DFT results

Crystal & System & Functional & Remark & Result \\
\hline
amorphous HfO2 with 6.7 OH per nm² & reaction O-H* + HfCl4 → O-HfCl3* + HCl at a full inhibitor layer of trichloro(propyl)silane (bound by Si(nPr)Cl3 + H* → SiC3H7Cl2* + HCl; 2.5 per nm²), less one molecule per cell,, 1.19 nm² cell & ωB97M-V//r²SCAN+rVV10 & not checked against measurements; one patch of a glass that a learned potential made & apparent barrier (transition state vs. separated reactants) -1.09 eV; activation energy Ea referenced to the adsorbed state 1.07 eV; change in transition-state energy due to the inhibitor (inhibited − uninhibited, most favorable site on each) 0.51 eV; ΔE, separated reactants → adsorbed products -1.41 eV; reaction energy to the fully separated products, referenced to the separated reactants -1.13 eV \\
bare Cu(111) slab & reaction TiI4 → TiI3* + I* at a full inhibitor layer of aniline (bound by aniline → C6H6N* + ½ H2; 5.4 per nm²), less one molecule per cell,, surface cell area 1.48 nm² & r²SCAN+rVV10 & not checked against measurements & apparent barrier (transition state vs. separated reactants) 0.21 eV; activation energy Ea referenced to the adsorbed state 0.68 eV; change in transition-state energy due to the inhibitor (inhibited − uninhibited, most favorable site on each) 3.25 eV; ΔE, separated reactants → adsorbed products -0.77 eV \\
bare W(110) & reaction [C4H9S]* + Mo(NtBu)2(NMe2)2 → NMe2* + [C4H9S]Mo(NtBu)2(NMe2) (Mo(NtBu)2(NMe2)2 = bis(tert-butylimido)bis(dimethylamido)molybdenum) at a full inhibitor layer of butanethiol (bound by BuSH → C4H9S* + ½ H2; 6.1 per nm²), 1.48 nm² cell & rev-vdW-DF2//r²SCAN+rVV10 & not checked against measurements; an inhibitor lifts off the surface, over an unknown barrier; from a constrained structure, not a true saddle & apparent barrier (transition state vs. separated reactants) 8.40 eV; activation energy Ea referenced to the adsorbed state 8.91 eV \\
bare Ru(10-10) slab & reaction Ru(EtCp)2 → C14H17Ru* + H* (by C-H scission; Ru(EtCp)2 = bis(ethylcyclopentadienyl)ruthenium), surface cell area 0.92 nm² & optB88-vdW//r²SCAN+rVV10 & r2SCAN+rVV10 missed its lab check on barriers; crowded by its periodic images; its electronic state is in doubt; r2SCAN+rVV10's magnetism here may be an artefact & apparent barrier (transition state vs. separated reactants) -3.14 eV \\
amorphous SiO2 with 4.1 OH per 100 Å² of surface & reaction [C4H12NSi]* + RuCpEt(CO)2 → [C4H12NSi]Ru(C5H5)Et(CO)* + CO (RuCpEt(CO)2 = dicarbonyl(cyclopentadienyl)(ethyl)ruthenium) at a full inhibitor layer of bis(dimethylamino)dimethylsilane (bound by SiMe2(NMe2)2 + H* → SiC4H12N* + C2H7N; 2.1 per nm²), less one molecule per cell,, surface cell area 1.45 nm² & optB88-vdW//r²SCAN+rVV10 & not checked against measurements; an unconfirmed saddle; one patch of a glass that a learned potential made; the reference layer relaxed to a lower form; the slab has a lower form & apparent barrier (transition state vs. separated reactants) 1.59 eV; activation energy Ea referenced to the adsorbed state 2.61 eV \\
clean TiN(100) & reaction Ru(tmm)(CO)3 → Ru(tmm)(CO)2* + CO* (Ru(tmm)(CO)3 = tricarbonyl(trimethylenemethane)ruthenium) at a full inhibitor layer of CF3C2H4SH (bound by CF3C2H4SH → C3H4SF3* + ½ H2; 5.6 per nm²), surface cell area 1.78 nm² & optB88-vdW//r²SCAN+rVV10 & not checked against measurements; from a constrained structure, not a true saddle & apparent barrier (transition state vs. separated reactants) 8.32 eV; activation energy Ea referenced to the adsorbed state 8.69 eV; change in transition-state energy due to the inhibitor (inhibited − uninhibited, most favorable site on each) 8.89 eV \\